DFT results

crystal  symmetry  case  functional  remark  result
Ca₃Ga₈  Immm  (001) in-plane biaxial strain of +2%  r²SCAN  -  density of electronic states g(E) within roughly 0.4 eV on either side of the Fermi level 0.319 states/eV per atom; elastic strain energy 5.853 meV per atom; mean biaxial stress (tension positive) 2.003 GPa
pyrite-type O₂Ru  -  at 3 gigapascals  GGA-PBEsol  -  density of electronic states g(E) within roughly 0.4 eV on either side of the Fermi level 0.477 states/eV per atom; enthalpy relative to the rutile phase 27.37 meV per atom
AsFeSY  P4/nmm  AFM, alternating (100) planes  SCAN  -  density of electronic states g(E) within roughly 0.4 eV on either side of the Fermi level 0.433 states/eV per atom; highest spin magnetic moment among all atomic sites 2.424 μ_B
IPTa  P6̄m2  [112̄0], [11̄00] shear strain component = +3%  PBE+D3(BJ)  -  density of electronic states g(E) within roughly 0.4 eV on either side of the Fermi level 0.583 states/eV per atom; elastic strain energy 3.073 meV per atom; shear stress σs 1.496 GPa
W2Ta2Se7Te  Pm  -  r2SCAN+D3(BJ)  -  density of electronic states g(E) within roughly 0.4 eV on either side of the Fermi level 0.398 states/eV per atom
C₃Hf₃N₄Nb₄  Cm  [010] axis strained uniaxially by +1%  WC  -  density of electronic states g(E) within roughly 0.4 eV on either side of the Fermi level 0.334 states/eV per atom
C₈Hf₅Nb₃  P4/mmm  P4/mmm site ordering, fraction of unlike pairs = 17%  PW91  -  density of electronic states g(E) within roughly 0.4 eV on either side of the Fermi level 0.246 states/eV per atom
MoNbSi₈W₂  Cmmm  -  GGA-PBE  doubtful: the average over energy may be far from the value at the Fermi level itself, and can even change the other way  density of electronic states g(E) within roughly 0.4 eV on either side of the Fermi level 0.234 states/eV per atom
Al₈Cu₂IrNi₅  Cmmm  -  r²SCAN  -  density of electronic states g(E) within roughly 0.4 eV on either side of the Fermi level 0.346 states/eV per atom
NSTa₂  Amm2  -  GGA-PBE  -  density of electronic states g(E) within roughly 0.4 eV on either side of the Fermi level 0.427 states/eV per atom
Ni₅Pd₃Si₈  Cm  -  DFT-LDA  -  density of electronic states g(E) within roughly 0.4 eV on either side of the Fermi level 0.271 states/eV per atom
N₃NbTaZr  Amm2  +1.5% strain along the [100] axis, no transverse cell relaxation  GGA-PBEsol  -  density of electronic states g(E) within roughly 0.4 eV on either side of the Fermi level 0.326 states/eV per atom; elastic strain energy 4.339 meV per atom; uniaxial stress (tension positive) 8.922 GPa
In2Os2O7  Fd-3m  -  GGA-PBEsol  -  density of electronic states g(E) within roughly 0.4 eV on either side of the Fermi level 0.704 states/eV per atom; spin polarisation in the vicinity of the Fermi level -11.32 %; highest spin magnetic moment among all atomic sites 0.625 μ_B
CrTiVN3  P3m1  -  GGA-PBE  doubtful  density of electronic states g(E) within roughly 0.4 eV on either side of the Fermi level 0.826 states/eV per atom
Ge2Si5C5  P3m1  -  rev-vdW-DF2  -  density of electronic states g(E) within roughly 0.4 eV on either side of the Fermi level 0.213 states/eV per atom
C5Si7  P3m1  at 3 GPa  r2SCAN+D3(BJ)  -  density of electronic states g(E) within roughly 0.4 eV on either side of the Fermi level 0.163 states/eV per atom
Mo5B6  Cmmm  on the lattice of Ta5B6  GGA-PBE  -  density of electronic states g(E) within roughly 0.4 eV on either side of the Fermi level 0.476 states/eV per atom
Au₉InSn₂  P2  biaxially strained by +3.6% in the (001) plane, cell otherwise fixed  r²SCAN  -  density of electronic states g(E) within roughly 0.4 eV on either side of the Fermi level 0.317 states/eV per atom; mean biaxial stress (tension positive) 6.456 GPa
Nb3MoSe8  Pmm2  +3% biaxial strain in the (010) plane, other dimensions held  GGA-PBE  doubtful: the k-mesh, or the interpolation on it, may be too coarse  density of electronic states g(E) within roughly 0.4 eV on either side of the Fermi level 0.630 states/eV per atom
Co₄Fe₃Ni₅  Pmm2  -  r²SCAN  -  density of electronic states g(E) within roughly 0.4 eV on either side of the Fermi level 0.664 states/eV per atom; spin polarisation in the vicinity of the Fermi level -56.95 %; highest spin magnetic moment among all atomic sites 3.018 μ_B
A7 Sb  -  initialized in the R3̄m phase  DFT-LDA  doubtful  density of electronic states g(E) within roughly 0.4 eV on either side of the Fermi level 0.205 states/eV per atom
B₄In₂N₅P  P3m1  -  rev-vdW-DF2  -  density of electronic states g(E) within roughly 0.4 eV on either side of the Fermi level 0.325 states/eV per atom
orthorhombic AgF₂  -  (001) in-plane biaxial strain of +1%  optB88-vdW  doubtful: the cell may not be fully relaxed  density of electronic states g(E) within roughly 0.4 eV on either side of the Fermi level 0.578 states/eV per atom; elastic strain energy -0.766 meV per atom
AlBP₂  P6̄m2  at 3 gigapascals  PBE+D3(BJ)  -  density of electronic states g(E) within roughly 0.4 eV on either side of the Fermi level 0.291 states/eV per atom